According to HSE06, the point defect Mn_Cu (site 2 of 2) in tetragonal Cu3Ga3SiSe8 [P-4, #81] (substituted fraction x = 1/6) (remark: doubtful: the moment doesn't fit the electron count, so bands are partly filled on this k-mesh) has a calculated max. energy gap near E_F of 1.666 eV, a calculated energy separation between the highest filled and lowest empty states of 0.000 eV, a net spin magnetization integrated over the cell of 4.5 Bohr magnetons and a highest spin magnetic moment among all atomic sites of 4.397 Bohr magnetons.

According to PBEsol, the neutral point defect C_i in hexagonal TaC [P6_3/mmc, #194] (Ta-rich limit, 36-atom supercell) has an E_form of 2.92 eV.

According to HSE06, a (10-11)-oriented surface of AlB2-type HfB2 [P6/mmm, #191] (10.6 Å thick film) has a vacuum work function of 4.30 eV. Experimentally, HfB2 (P6/mmm) has a work function of 3.54 eV (extrapolated to 0 K from linear high-temperature dependence).

According to HSE06, a (110)-oriented surface of tetragonal Pt5Al [P4/mmm, #123] (5.9 Å thick film) has a vacuum work function of 5.36 eV.

According to N12, a (110)-oriented surface of tetragonal ordered Hf0.5Zr0.5O2 [I4_1/amd, #141] (3.6 Å thick film) (remark: doubtful: it includes the strain energy of another functional's geometry) has an E_surf of 0.87 J m⁻².

According to HSE06, cubic Yb4Bi3 [I-43d, #220] has a density of states N(E) averaged over approximately E_F ± 0.4 eV of 0.722 states/eV per atom.

At the r2SCAN-L level, monoclinic BeZn2Hg2Te5 [Pm, #6] shows a lowest photon energy hν with α ≥ 10 μm⁻¹ of 1.901 eV, a R at 589 nm of 36.89 %, a 589 nm refractive index of 3.867, an extinction coefficient κ (λ = 589 nm) of 0.907, a 193 nm refractive index of 1.356 and an extinction coefficient κ (λ = 193 nm) of 2.305.

According to HSE06, tetragonal K3RbCu2Au2Cl4Br8 [P-4m2, #115] (remark: doubtful: two programs disagree under PBEsol) has a calculated band-gap energy of 1.14 eV.

At the HSE06 level, a (11-20)-oriented surface of rhombohedral Sn2Ge3Se2Te3 [R3m, #160] (8.3 Å thick film) shows a CBM depth below vacuum of 3.91 eV.

At the PET-OMAD-S (machine-learned potential) level, the neutral point defect Cu_i in hexagonal CaCu2Zn9 [P6/mmm, #191] (relative to the pure elements, supercell of 36 atoms) shows an E_form of 0.70 eV.

At the HISS level, a (0001)-oriented surface of trigonal Ru2Co [P-3m1, #164] (18.9 Å thick film) shows a calculated band-gap energy of 0.00 eV.

At the r²SCAN level, the (110) surface of Rb3CrH6 [Fm-3m] (9.3 Å film) shows a highest spin magnetic moment among all atomic sites of 2.358 Bohr magnetons.